Computed values

When LaPdNiSb2 (P4/nmm) is calculated with hybrid DFT (HSE06), the computed band-gap energy is 0.00 eV.
When the (110) surface of YMoN3 (P21/m) (11.9 Å film) is calculated with HISS+SOC, the VBM depth below vacuum is 6.45 eV.